With r2SCAN+rVV10, we obtain for GeIrSe (P2$_1$/c) a theoretical density of 10.67 g cm⁻³, a ΔE vs. competing phases of 65 meV atom⁻¹ and an E$_{coh}$ of 5.23 eV per atom.

With r2SCAN+U+rVV10, we obtain for manganese(II) bromide (P$\bar{3}$m1) a theoretical density of 4.42 g cm⁻³. Measurements on it find a density of 4.38 g/cm³ (hexagonal).

With PBE, we obtain for LiCdGaF$_6$ (lithium cadmium gallium fluoride) (P$\bar{3}$1c) a theoretical density of 4.49 g cm⁻³, a ΔE vs. competing phases of -25 meV atom⁻¹ and an E$_{coh}$ of 3.90 eV per atom.

With r2SCAN, we obtain for Sr2Ir3Pt (R-3m) a theoretical density of 13.65 g cm⁻³, an E$_{coh}$ of 5.58 eV per atom and a DOS(E$_F$) of 0.505 per eV per atom.

Calculations on ThPtAu intermetallic (P$\bar{6}$m2) with r2SCAN yield a theoretical density of 15.49 g cm⁻³, a ΔE vs. competing phases of 140 meV atom⁻¹, an E$_{coh}$ of 5.94 eV per atom and a DOS(E$_F$) of 0.84 per eV per atom.

With r2SCAN+rVV10, we obtain for NaAlSiO4 (P1) a theoretical density of 2.51 g cm⁻³, a ΔE vs. competing phases of 10 meV atom⁻¹ and an E$_{coh}$ of 6.00 eV per atom. Experimentally, NaAlSiO4 (nepheline, P63) has a density of 2.623 g/cm³ (293 K).

Calculations on LaAgSn2 (P4/mmm) with r2SCAN yield a theoretical density of 7.76 g cm⁻³, a ΔE vs. competing phases of 111 meV atom⁻¹, an E$_{coh}$ of 3.80 eV per atom and a DOS(E$_F$) of 0.41 per eV per atom.

Calculations on InPb$_2$Sn$_2$ intermetallic (I4/mmm) with LDA yield a theoretical density of 9.43 g cm⁻³ and a DOS(E$_F$) of 0.50 per eV per atom.

Calculations on LiCa$_2$BC$_2$ (P4$_2$/mnm) with r2SCAN yield a theoretical density of 2.19 g cm⁻³, a ΔE vs. competing phases of 112 meV atom⁻¹ and an E$_{coh}$ of 4.72 eV per atom.

Calculations on NaSeCN (R3m) with r2SCAN yield a theoretical density of 2.45 g cm⁻³, a ΔE vs. competing phases of 255 meV atom⁻¹ and an E$_{coh}$ of 4.25 eV per atom.

Calculations on LaTc$_2$Si$_2$ (lanthanum technetium silicide) (I4/mmm) with r2SCAN yield a theoretical density of 7.04 g cm⁻³, a ΔE vs. competing phases of 14 meV atom⁻¹ and a DOS(E$_F$) of 0.78 per eV per atom.

With r2SCAN+rVV10, we obtain for CuRhBr$_4$ (copper rhodium bromide) (P2/m) a theoretical density of 5.77 g cm⁻³, a ΔE vs. competing phases of 59 meV atom⁻¹, an E$_{coh}$ of 3.08 eV per atom and a DOS(E$_F$) of 0.36 per eV per atom.

Calculations on L12 hafnium trialuminide with r2SCAN yield a theoretical density of 6.41 g cm⁻³, a ΔE vs. competing phases of 29 meV atom⁻¹ and a DOS(E$_F$) of 0.44 per eV per atom. Measurements on HfAl3 (I4/mmm) find a density of 6.31 g/cm³ (X-ray).

With r2SCAN, we obtain for KPtAuO4 (Pnma) a theoretical density of 7.32 g cm⁻³, a ΔE vs. competing phases of 29 meV atom⁻¹, an E$_{coh}$ of 3.80 eV per atom and a DOS(E$_F$) of 0.39 per eV per atom.

With r2SCAN, we obtain for ScTlPo2 (R-3m) a theoretical density of 8.12 g cm⁻³, a ΔE vs. competing phases of -41 meV atom⁻¹ and an E$_{coh}$ of 3.46 eV per atom.

With r2SCAN, we obtain for RuOsBeO (P3m1) a theoretical density of 12.62 g cm⁻³, a ΔE vs. competing phases of 72 meV atom⁻¹, an E$_{coh}$ of 6.69 eV per atom and a DOS(E$_F$) of 0.35 per eV per atom.

With r2SCAN, we obtain for neodymium oxytungstate (P2$_1$2$_1$2$_1$) a theoretical density of 7.36 g cm⁻³ and a ΔE vs. competing phases of -40 meV atom⁻¹. Measurements on Nd2WO6 (monoclinic, scheelite-related, C2/c) find a density of 7.55 g/cm³ (single crystal, X-ray density, X-ray diffraction).

Calculations on Li$_2$AgAs (lithium silver arsenide) (Cmcm) with r2SCAN+rVV10 yield a theoretical density of 4.68 g cm⁻³, a ΔE vs. competing phases of 48 meV atom⁻¹ and an E$_{coh}$ of 2.87 eV per atom.

Calculations on V2IrBe3 (R-3m) with r2SCAN yield a theoretical density of 8.11 g cm⁻³, a ΔE vs. competing phases of 121 meV atom⁻¹, an E$_{coh}$ of 5.03 eV per atom and a DOS(E$_F$) of 0.62 per eV per atom.

Calculations on Li$_2$LaAs$_2$ (lithium lanthanum arsenide) (P$\bar{3}$m1) with PBE yield a theoretical density of 4.32 g cm⁻³, a ΔE vs. competing phases of 136 meV atom⁻¹, an E$_{coh}$ of 3.58 eV per atom and a DOS(E$_F$) of 0.77 per eV per atom.

Calculations on Li$_3$Ge$_2$Cl$_7$ (P1) with r2SCAN+rVV10 yield a theoretical density of 2.73 g cm⁻³ and an E$_{coh}$ of 3.36 eV per atom.

Calculations on SnSbTe (P$\bar{3}$m1) with r2SCAN+rVV10 yield a theoretical density of 6.71 g cm⁻³, an E$_{coh}$ of 2.89 eV per atom and a DOS(E$_F$) of 0.117 per eV per atom.

With r2SCAN, we obtain for Cs6KAgO2 (P-6m2) a theoretical density of 3.04 g cm⁻³, a ΔE vs. competing phases of 78 meV atom⁻¹ and an E$_{coh}$ of 1.98 eV per atom.

Calculations on ordered Mg$_{0.5}$Zn$_{0.5}$O (Pna2$_1$) with r2SCAN yield a theoretical density of 4.28 g cm⁻³, a ΔE vs. competing phases of 52 meV atom⁻¹ and an E$_{coh}$ of 4.47 eV per atom.

With r2SCAN, we obtain for YIrC (yttrium iridium carbide) (P2$_1$3) a theoretical density of 10.61 g cm⁻³, an E$_{coh}$ of 6.79 eV per atom and a DOS(E$_F$) of 0.338 per eV per atom.

Calculations on KAsH$_2$ (P2$_1$/m) with r2SCAN yield a theoretical density of 2.24 g cm⁻³ and a ΔE vs. competing phases of -1 meV atom⁻¹.

Calculations on Sc$_2$H$_3$Cl$_2$ (R$\bar{3}$m) with r2SCAN+rVV10 yield a theoretical density of 2.98 g cm⁻³, a ΔE vs. competing phases of 104 meV atom⁻¹, an E$_{coh}$ of 3.90 eV per atom and a DOS(E$_F$) of 0.43 per eV per atom.

Calculations on lithium hexafluorohafnate (P$\bar{3}$1m) with r2SCAN yield a theoretical density of 5.21 g cm⁻³, a ΔE vs. competing phases of -15 meV atom⁻¹ and an E$_{coh}$ of 5.36 eV per atom.

With vdW-DF-cx, we obtain for beta-tin monosulfide (Cmcm) a theoretical density of 5.36 g cm⁻³ and a ΔE vs. competing phases of 9 meV atom⁻¹. In the lab, SnS (orthorhombic, Pnma) shows a density of 5.08 g/cm³.

With r2SCAN, we obtain for Y4GaGe2 (I-42d) a theoretical density of 5.43 g cm⁻³, a ΔE vs. competing phases of 70 meV atom⁻¹, an E$_{coh}$ of 4.71 eV per atom and a DOS(E$_F$) of 0.77 per eV per atom.

With r2SCAN, we obtain for WOs (Pmma) (no spin) a theoretical density of 20.73 g cm⁻³, an E$_{coh}$ of 7.92 eV per atom and a DOS(E$_F$) of 0.974 per eV per atom.

Calculations on Cs$_6$CdPb$_8$ intermetallic (R$\bar{3}$) with r2SCAN+rVV10 yield a theoretical density of 5.99 g cm⁻³ and an E$_{coh}$ of 2.38 eV per atom.